P-4m2 phase of GaAlAs2 in which magnesium substitutes for 12.5% of the aluminum atoms (1.4×10²¹ dopants per cm³), ordered alloy, periodic array of neutral dopants, at the undoped r2SCAN lattice, no spin-orbit coupling / DFT-r2SCAN (remark: not checked against measurements) / VBM energy of the doped crystal relative to the pristine VBM, after alignment at the host cores 0.108 eV / spectral weight PKm(k) of the valence band edge state 95 % / Mg-projected weight of the valence-band edge 0.9 % / EC(doped) − EC(undoped) with the host cores aligned 0.071 eV / retained spectral weight at the conduction band minimum (CBM) 98 % / Mg-projected weight of the conduction-band edge 0.2 %